Relaxed structures from a DFT study of the aqueous equilibrium [Hf(C3H2O4)(H2O)6]²⁺ ⇌ [Hf(C3H2O4)(OH)(H2O)5]⁺ + H⁺; ligand, in any protonation state: malonate

They can include metastable forms and fragments. Learned potentials proposed many of the starting structures.

A dissolved species (3 C, 11 H, 1 Hf and 9 O atoms, charge +1, singlet), relaxed in B3LYP-D4 in a continuum of water:
24
pbc="F F F"
Hf -0.196 -0.045 -0.655
O 0.916 1.504 0.247
C 1.776 1.63 1.213
O 2.374 2.685 1.428
C 1.994 0.422 2.108
C 2.105 -0.911 1.384
O 1.275 -1.127 0.41
O 2.934 -1.749 1.743
H 1.102 0.349 2.756
H 2.868 0.578 2.749
O -1.248 1.939 -0.995
O 0.684 -0.076 -2.368
O -1.55 -0.067 1.146
O -0.745 -2.253 -0.614
O -2.191 -0.331 -1.8
H -1.265 -2.686 -1.311
H -2.15 -0.857 -2.616
H 0.958 -0.114 -3.289
H -1.83 2.038 -1.766
H -2.085 0.704 1.399
H -2.039 -0.861 1.42
H -0.703 2.74 -0.921
H -2.96 -0.659 -1.303
H -0.023 -2.853 -0.365

A dissolved species (3 C, 13 H, 1 Hf and 10 O atoms, charge +1, singlet), relaxed in B3LYP-D4 in a continuum of water:
27
pbc="F F F"
Hf 0.316 -0.054 0.589
O 0.056 -1.146 -1.256
C -0.624 -1.011 -2.348
O -0.637 -1.876 -3.231
C -1.395 0.285 -2.544
C -2.14 0.8 -1.322
O -1.54 0.731 -0.178
O -3.267 1.291 -1.449
H -2.082 0.191 -3.391
H -0.647 1.057 -2.797
O -0.009 -2.225 1.165
O 1.498 0.158 2.218
O 1.334 1.356 -0.846
O 2.316 -1.054 -0.083
O -1.275 -0.191 2.249
O 0.084 2.156 1.303
H 2.183 -0.468 2.488
H -0.82 2.508 1.255
H 0.504 -2.892 0.68
H 2.179 -1.715 -0.784
H -0.968 0.052 3.138
H 2.144 1.052 -1.289
H 0.047 -2.456 2.108
H -2.069 0.341 2.071
H 0.396 2.302 2.212
H 2.92 -1.452 0.564
H 1.497 2.257 -0.522

A dissolved species (3 C, 9 H, 1 Hf and 8 O atoms, charge +1, singlet), relaxed in B3LYP-D4 in a continuum of water:
21
pbc="F F F"
Hf 0.509 0.639 0.393
O -1.1 0.846 -0.881
C -2.179 0.167 -1.167
O -3.07 0.621 -1.878
C -2.272 -1.252 -0.622
C -1.757 -1.502 0.789
O -0.655 -0.893 1.139
O -2.34 -2.278 1.539
H -3.303 -1.612 -0.707
H -1.645 -1.873 -1.288
O 0.187 2.054 1.651
O 1.413 -0.842 -1.049
O 1.746 1.949 -0.9
O 2.236 -0.065 1.602
H 0.205 2.785 2.276
H 2.37 -0.914 -1.206
H 1.048 -1.743 -1.091
H 1.91 1.766 -1.841
H 1.737 2.914 -0.786
H 2.327 0.18 2.538
H 2.631 -0.947 1.489

A dissolved species (3 C, 13 H, 1 Hf and 10 O atoms, charge +1, singlet), relaxed in B3LYP-D4 in a continuum of water:
27
pbc="F F F"
Hf 0.108 -0.159 1.404
O 0.994 1.976 -2.117
C 0.442 1.441 -3.065
O 0.457 1.976 -4.281
C -0.301 0.125 -3.043
C -0.859 -0.259 -1.683
O 0.003 -0.404 -0.743
O -2.082 -0.431 -1.538
H 0.432 -0.645 -3.341
H -1.095 0.14 -3.799
O -0.717 -1.081 3.339
O -0.942 1.498 1.766
O 1.637 1.162 0.391
O 1.605 -0.111 2.762
O -1.967 -1.058 1.013
O 0.818 -2.326 1.044
H 0.98 2.801 -4.274
H -0.024 -1.255 3.998
H -1.284 -1.869 3.311
H -0.543 2.304 2.125
H 2.001 1.923 0.869
H 1.387 1.459 -0.521
H 2.488 0.199 2.519
H -2.223 -0.86 0.064
H -2.701 -0.769 1.577
H 1.05 -2.884 1.804
H 0.334 -2.893 0.42

A dissolved species with 12 outer waters (3 C, 35 H, 1 Hf and 21 O atoms, charge +1, singlet), relaxed in B3LYP-D4 in a continuum of water:
60
pbc="F F F"
Hf 0.789 0.121 -0.145
O 1.157 1.694 1.226
C 1.815 1.992 2.287
O 1.672 3.087 2.852
C 2.813 0.98 2.826
C 2.564 -0.461 2.428
O 2.207 -0.692 1.208
O 2.732 -1.38 3.243
H 2.895 1.075 3.915
H 3.793 1.26 2.397
O -0.54 1.9 -0.63
O 2.179 0.571 -1.489
O -0.939 -0.429 1.168
O 0.817 -2.133 -0.391
O -0.5 -0.353 -1.921
H -0.024 -2.568 -0.688
H -0.12 -0.838 -2.698
H 2.007 0.906 -2.401
H -0.652 2.194 -1.572
H -1.809 0.013 0.965
H -1.122 -1.386 1.434
H -0.45 2.7 -0.057
H -1.452 -0.6 -1.818
H 1.107 -2.624 0.419
O 0.793 -1.422 -4.017
H 0.475 -2.123 -4.606
H 1.603 -1.773 -3.568
O -2.533 2.627 2.645
H -1.894 3.204 2.172
H -1.958 1.998 3.138
O 1.373 -3.446 1.971
H 1.796 -4.314 2.043
H 1.936 -2.815 2.484
O -1.358 -2.929 1.87
H -0.43 -3.208 2.04
H -1.543 -3.268 0.967
O -3.077 -1.053 -1.441
H -3.747 -0.966 -2.136
H -3.333 -0.425 -0.735
O -0.793 2.692 -3.195
H -1.627 2.405 -3.602
H -0.77 3.654 -3.322
O -3.052 1.058 0.456
H -3.041 1.616 1.277
H -2.391 1.498 -0.115
O -0.753 0.741 3.752
H -0.711 0.273 2.891
H -1.162 0.107 4.359
O 1.513 1.314 -4.083
H 1.213 0.401 -4.271
H 0.692 1.806 -3.868
O -0.527 4.004 1.211
H 0.266 3.84 1.771
H -0.548 4.959 1.047
O 2.94 -1.99 -2.402
H 2.871 -1.055 -2.102
H 2.4 -2.446 -1.731
O -1.584 -3.309 -0.874
H -1.745 -4.068 -1.454
H -2.232 -2.615 -1.132

A dissolved species with 12 outer waters (3 C, 35 H, 1 Hf and 21 O atoms, charge +1, singlet), relaxed in B3LYP-D4 in a continuum of water:
60
pbc="F F F"
Hf 0.633 1.293 0.495
O 1.663 2.632 1.799
C 2.88 2.984 2.023
O 3.185 4.158 2.285
C 3.966 1.919 1.981
C 3.504 0.524 1.61
O 2.567 0.432 0.729
O 4.041 -0.479 2.105
H 4.493 1.909 2.946
H 4.704 2.231 1.223
O -0.401 3.296 0.441
O 1.218 1.664 -1.399
O -0.601 1.015 2.329
O 0.41 -0.87 0.368
O -1.379 0.991 -0.446
H -0.338 -1.439 0.037
H -1.483 0.586 -1.349
H 0.65 2.106 -2.045
H -1.048 3.484 -0.255
H -1.416 1.584 2.415
H -0.914 0.09 2.533
H 0.092 4.139 0.669
H -2.104 0.604 0.119
H 1.136 -1.472 0.68
O -3.354 -0.134 0.999
H -2.859 -0.716 1.619
H -3.667 -0.707 0.264
O -1.245 -2.7 -0.612
H -0.805 -2.652 -1.495
H -2.179 -2.444 -0.779
O -2.985 2.242 2.428
H -3.013 3.046 1.886
H -3.357 1.537 1.856
O -0.012 -2.11 -2.983
H 0.087 -2.659 -3.796
H 0.839 -1.617 -2.864
O -3.721 -1.597 -1.296
H -4.46 -2.028 -1.751
H -3.241 -1.067 -1.976
O 2.23 -0.609 -2.551
H 1.894 0.238 -2.161
H 2.687 -0.35 -3.365
O -1.672 -1.398 2.822
H -1.183 -2.221 2.552
H -1.988 -1.554 3.725
O 0.255 -3.644 -5.269
H -0.539 -3.638 -5.826
H 0.41 -4.582 -5.077
O -0.359 -3.593 1.896
H 0.581 -3.326 1.872
H -0.667 -3.454 0.974
O 0.935 5.483 1.185
H 1.749 5.115 1.604
H 1.252 6.052 0.467
O 2.293 -2.543 1.372
H 2.979 -1.889 1.656
H 2.728 -3.097 0.706
O -1.887 -0.2 -2.791
H -1.198 -0.892 -2.987
H -1.985 0.331 -3.595

A dissolved species with 12 outer waters (3 C, 37 H, 1 Hf and 22 O atoms, charge +1, singlet), relaxed in B3LYP-D4 in a continuum of water:
63
pbc="F F F"
Hf -0.362 0.203 -0.238
O -0.105 -0.743 -2.177
C -0.76 -1.059 -3.225
O -0.249 -1.735 -4.141
C -2.212 -0.619 -3.346
C -2.594 0.584 -2.508
O -2.176 0.615 -1.292
O -3.315 1.48 -2.979
H -2.819 -1.467 -2.98
H -2.47 -0.462 -4.4
O -0.797 -1.928 0.097
O 0.679 0.571 1.561
O 0.849 1.587 -1.482
O 1.775 -0.821 -0.37
O -2.024 0.063 1.277
O -0.891 2.422 0.253
H 1.631 0.691 1.433
H -1.709 2.79 -0.162
H -0.222 -2.622 -0.331
H 1.896 -1.27 -1.231
H -1.854 0.033 2.255
H 1.507 1.185 -2.113
H -1.068 -2.284 0.99
H -2.809 0.668 1.164
H -0.92 2.638 1.209
H 1.951 -1.518 0.317
H 1.347 2.289 -0.978
O 2.48 3.232 -0.13
H 3.129 2.489 -0.084
H 2.182 3.367 0.783
O -0.456 2.453 3.019
H 0.117 1.771 2.56
H 0.151 3.088 3.426
O 0.754 -1.419 3.342
H 1.304 -1.166 4.099
H 0.739 -0.635 2.718
O -1.337 -2.98 2.482
H -0.646 -2.492 2.982
H -2.18 -2.68 2.856
O 2.816 0.586 -3.064
H 3.489 0.703 -2.366
H 2.676 -0.384 -3.103
O -4.175 1.654 1.05
H -3.932 2.349 0.394
H -4.349 2.131 1.876
O -3.216 3.319 -0.924
H -3.325 2.762 -1.737
H -3.473 4.222 -1.162
O 0.861 -3.826 -0.858
H 1.353 -3.401 -1.592
H 1.432 -3.694 -0.073
O 2.192 -2.798 1.426
H 3.11 -2.936 1.706
H 1.721 -2.429 2.212
O 3.946 0.934 -0.41
H 3.23 0.27 -0.28
H 4.703 0.612 0.101
O -1.698 0.156 3.975
H -0.937 -0.446 4.071
H -1.291 1.047 3.901
O 2.179 -2.237 -2.911
H 1.366 -2.141 -3.469
H 2.807 -2.77 -3.421

A dissolved species with 12 outer waters (3 C, 37 H, 1 Hf and 22 O atoms, charge +1, singlet), relaxed in B3LYP-D4 in a continuum of water:
63
pbc="F F F"
Hf -0.752 -0.19 -0.35
O -1.086 -1.54 -2.011
C -1.369 -1.428 -3.256
O -0.954 -2.238 -4.104
C -2.233 -0.255 -3.699
C -2.989 0.411 -2.569
O -2.315 0.731 -1.523
O -4.207 0.649 -2.668
H -2.909 -0.573 -4.502
H -1.541 0.496 -4.121
O -1.249 -2.25 0.469
O 0.281 0.01 1.463
O 0.543 0.848 -1.83
O 1.199 -1.388 -0.652
O -2.557 -0.071 1.05
O -0.896 2.057 0.186
H 0.643 -0.809 1.83
H -1.814 2.417 0.343
H -0.684 -3.049 0.241
H 1.189 -2.022 -1.41
H -2.367 0.397 1.897
H 1.515 0.888 -1.608
H -1.446 -2.294 1.417
H -3.4 0.3 0.685
H -0.35 2.451 0.915
H 1.531 -1.907 0.127
H 0.269 1.758 -2.117
O -1.335 1.144 3.24
H -0.636 0.687 2.691
H -1.353 0.676 4.088
O 1.11 -3.349 -2.608
H 0.402 -3.059 -3.235
H 1.857 -3.645 -3.15
O -4.829 1.017 -0.012
H -5.742 0.793 0.224
H -4.747 0.912 -0.995
O 4.408 0.457 3.175
H 5.2 0.999 3.323
H 4.136 0.165 4.06
O 2.234 -2.847 1.373
H 3.136 -2.428 1.385
H 1.886 -2.74 2.271
O 2.467 1.599 1.495
H 1.696 0.971 1.494
H 3.114 1.23 2.134
O 4.628 -1.572 1.277
H 4.635 -1.108 0.425
H 4.595 -0.854 1.95
O 0.392 3.275 2.264
H 1.25 2.807 2.152
H -0.11 2.73 2.9
O -0.386 3.331 -2.27
H 0.285 4.031 -2.274
H -0.627 3.207 -1.328
O 3.113 0.728 -1.04
H 2.992 1.112 -0.136
H 2.885 -0.211 -0.912
O -3.285 3.201 0.609
H -3.382 3.437 1.544
H -3.96 2.501 0.448
O 0.289 -4.353 -0.124
H 0.559 -4.154 -1.048
H 1.067 -4.089 0.406
